Simulation summary

## Al$_{3}$CoNi$_{3}$Pt (Pm, #6), neutral Vac$_{Ni}$ defect (site 1 of 3), 24 atoms/cell
r²SCAN results
density of states within about 0.4 eV of the Fermi level: 0.577 states/eV per atom

## Hf$_{4}$Ru (P$\bar{1}$, #2)
GGA-PBEsol results
density of states within about 0.4 eV of the Fermi level: 1.004 states/eV per atom

## Cu$_{2}$SeSnTe$_{3}$Zn (Cm, #8), neutral Vac$_{Sn}$ defect, 32 atoms/cell
GGA-PBEsol results
density of states within about 0.4 eV of the Fermi level: 0.444 states/eV per atom

## AgPtSr$_{4}$ (P4/mmm, #123), neutral Pt$_{i}$ defect, 24 atoms/cell
GGA-PBEsol results
density of states within about 0.4 eV of the Fermi level: 0.586 states/eV per atom

## Ag1 In1 Pd2 Sc4 (No. 166), point defect V_Pd^{0}, 32-atom simulation cell
r²SCAN results
density of states within about 0.4 eV of the Fermi level: 0.746 states/eV per atom

## Al$_{3}$NiTa$_{2}$ (R$\bar{3}$m, #166), Au$_{Ni}$ defect, 1-in-4 replacement
GGA-PBEsol results
density of states within about 0.4 eV of the Fermi level: 0.481 states/eV per atom

## GeInNa (F$\bar{4}$3m, #216), neutral Vac$_{Ge}$ defect, 24 atoms/cell
r²SCAN+SOC results
density of states within about 0.4 eV of the Fermi level: 0.133 states/eV per atom

## Ca2 N1 Ni1 Pt1 (No. 123), point defect V_Ni^{0}, 30-atom simulation cell
r²SCAN+rVV10 results
remark: doubtful
density of states within about 0.4 eV of the Fermi level: 0.219 states/eV per atom
spin polarisation near the Fermi level: -6.24 %
net spin moment of the cell: 2.005 μB
largest spin moment on one atom: 0.820 μB

## Se$_{4}$Sn$_{3}$ (C2/m, #12)
OFR2 results
density of states within about 0.4 eV of the Fermi level: 0.500 states/eV per atom

## Ni$_{9}$Ti$_{2}$Zn (P4/mmm, #123), neutral Vac$_{Zn}$ defect, 48 atoms/cell
GGA-PBEsol results
density of states within about 0.4 eV of the Fermi level: 0.905 states/eV per atom
spin polarisation near the Fermi level: -22.49 %
net spin moment of the cell: 5.492 μB
largest spin moment on one atom: 0.447 μB

## moncheite (PtTe$_{2}$), Lu$_{Pt}$ defect, 1-in-9 replacement
DFT-LDA results
density of states within about 0.4 eV of the Fermi level: 0.410 states/eV per atom

## BaRh$_{2}$Zn$_{2}$ (I4/mmm, #139), La$_{Ba}$ defect, 1-in-5 replacement
BEEF-vdW results
density of states within about 0.4 eV of the Fermi level: 0.419 states/eV per atom

## AuTi$_{4}$Zn (P4/mmm, #123), Nb$_{Ti}$ defect (next to 8 Ti and 4 Zn), 1-in-16 replacement
HISS results
density of states within about 0.4 eV of the Fermi level: 0.437 states/eV per atom

## LaPtSn$_{2}$ (P2$_{1}$/m, #11), K$_{La}$ defect (15-fold site), 1-in-8 replacement
MVS results
density of states within about 0.4 eV of the Fermi level: 0.352 states/eV per atom

## Co$_{7}$Nb$_{3}$Ta$_{3}$ (R3m, #160)
GGA-PBEsol results
density of states within about 0.4 eV of the Fermi level: 1.226 states/eV per atom

## AsIrZr (Imm2, #44), neutral Vac$_{Zr}$ defect (16-fold site), 24 atoms/cell
vdW-DF-cx results
density of states within about 0.4 eV of the Fermi level: 0.522 states/eV per atom

## MoNb$_{2}$Ti (Fm$\bar{3}$m, #225), W$_{Nb}$ defect, 1-in-32 replacement
GGA-PBEsol results
density of states within about 0.4 eV of the Fermi level: 1.326 states/eV per atom

## CN$_{4}$NbW$_{4}$ (P3m1, #156), O$_{N}$ defect (site 2 of 4), 1-in-16 replacement
GGA-PBEsol results
density of states within about 0.4 eV of the Fermi level: 0.321 states/eV per atom

## HfW2RuO8 (Cmm2)
GGA-PBEsol results
density of states within about 0.4 eV of the Fermi level: 0.326 states/eV per atom

## Al$_{3}$Ga$_{7}$ (P$\bar{1}$, #2), neutral Vac$_{Ga}$ defect (site 2 of 4), 30 atoms/cell
GGA-PBEsol results
density of states within about 0.4 eV of the Fermi level: 0.398 states/eV per atom

## Co$_{2}$SiY$_{5}$ (Fmmm, #69)
HSE results
density of states within about 0.4 eV of the Fermi level: 0.665 states/eV per atom

## As$_{2}$Te$_{2}$TiZr (Imm2, #44)
DFT-LDA results
density of states within about 0.4 eV of the Fermi level: 0.236 states/eV per atom

## O$_{4}$PuSr (R$\bar{3}$m, #166)
PBEsol+U results
remark: doubtful
density of states within about 0.4 eV of the Fermi level: 0.253 states/eV per atom
spin polarisation near the Fermi level: 93.36 %

## Ga$_{3}$Mg (Pm$\bar{3}$m, #221)
HSE results
remark: doubtful
density of states within about 0.4 eV of the Fermi level: 0.336 states/eV per atom